Within r²SCAN-D4//ωB97X-D3(BJ), gaseous TeH(NEt2) (name: (diethylamido)hydridotellurium) (remark: not checked against measurements) is found to have a first vertical ionization energy of 7.95 eV, an adiabatic EA with the anion optimized to a complex of weakly interacting fragments of 1.01 eV and a vertical electron detachment energy of the weakly bound anionic fragment complex of 2.38 eV.
gaseous YH(OEt)2 (name: diethoxohydridoyttrium) was studied in CCSD(T)//ωB97X-D3(BJ) (remark: not checked against measurements), where its first vertical ionization energy equals 8.80 eV, its adiabatic IP equals 8.24 eV, its vertical electron affinity equals 0.29 eV, its adiabatic electron affinity equals 0.61 eV and its vertical detachment energy of the anion equals 0.78 eV.
gaseous MgCp(tBu) (name: (tert-butyl)(cyclopentadienyl)magnesium) was studied in r²SCAN-D4//ωB97X-D3(BJ) (remark: not checked against measurements), where its first vertical ionization energy equals 7.45 eV and its adiabatic IP equals 6.66 eV.
Within PBE0-D3(BJ)//ωB97X-D3(BJ), gaseous Mo(vtms)(CO)5 (name: pentacarbonyl(vinyltrimethylsilane)molybdenum) (remark: not checked against measurements) is found to have a first vertical ionization energy of 7.91 eV, an adiabatic IP of 7.67 eV, an adiabatic EA with the anion optimized to a complex of weakly interacting fragments of 1.00 eV and a vertical electron detachment energy of the weakly bound anionic fragment complex of 2.17 eV.
Within r²SCAN-D4//ωB97X-D3(BJ), gaseous P(OH)(OiPr)2 (name: hydroxydiisopropoxyphosphine) (remark: not checked against measurements) is found to have a first vertical ionization energy of 8.67 eV, an adiabatic IP of 7.58 eV, an adiabatic EA with the anion optimized to a complex of weakly interacting fragments of 0.27 eV and a vertical electron detachment energy of the weakly bound anionic fragment complex of 1.51 eV.
Within CCSD(T)//ωB97X-D3(BJ), gaseous RuCpH(CO) (name: carbonyl(cyclopentadienyl)hydridoruthenium) (remark: not checked against measurements) is found to have a first vertical ionization energy of 7.72 eV, an adiabatic IP of 7.33 eV, a vertical electron affinity of 1.16 eV and a vertical detachment energy of the anion of 1.82 eV.
Within B2GP-PLYP-D3(BJ)//ωB97X-D3(BJ), gaseous SbCl3(NMe3) (name: trichloro(trimethylamine)antimony) (remark: not checked against measurements) is found to have a first vertical ionization energy of 9.08 eV, an adiabatic ionisation energy (cation relaxes to weakly associated fragments) of 7.83 eV, an adiabatic electron affinity of 1.50 eV and a vertical detachment energy of the anion of 3.34 eV.
Within PBE0-D3(BJ)//ωB97X-D3(BJ), gaseous ScCl2(NHtBu) (name: (tert-butylamido)dichloroscandium) (remark: not checked against measurements) is found to have a first vertical ionization energy of 8.97 eV, an adiabatic ionization potential with rearrangement of the cation of 8.13 eV, a vertical electron affinity of 0.93 eV, an adiabatic electron affinity of 1.13 eV and a vertical detachment energy of the anion of 1.36 eV.
Within PBE0-D3(BJ)//ωB97X-D3(BJ), gaseous ScH(OiPr)2 (name: hydridodiisopropoxoscandium) (remark: not checked against measurements) is found to have a first vertical ionization energy of 8.83 eV, an adiabatic ionization potential with rearrangement of the cation of 7.20 eV, a vertical electron affinity of 0.28 eV, an adiabatic electron affinity of 0.50 eV and a vertical detachment energy of the anion of 0.68 eV.
gaseous Co(acac)(C4H6) (name: (acetylacetonato)(butadiene)cobalt) was studied in PBE0-D3(BJ)//ωB97X-D3(BJ) (remark: not checked against measurements), where its first vertical ionization energy equals 7.09 eV.
gaseous FeCpCl (name: chloro(cyclopentadienyl)iron) was studied in B2GP-PLYP-D3(BJ)//ωB97X-D3(BJ) (remark: not checked against measurements; this method's vertical and adiabatic electronic energies are in an impossible order, so at least one is poor), where its first vertical ionization energy equals 8.44 eV.
gaseous FeI(CO)3 (name: tricarbonyliodoiron) was studied in CCSD(T)//ωB97X-D3(BJ) (remark: not checked against measurements; a ground state's spin is unsure), where its first vertical ionization energy equals 8.43 eV.
Within CCSD(T)//ωB97X-D3(BJ), gaseous MoF2Cl4 (name: tetrachlorodifluoromolybdenum) (remark: not checked against measurements) is found to have a first vertical ionization energy of 11.26 eV and an adiabatic IP of 10.33 eV.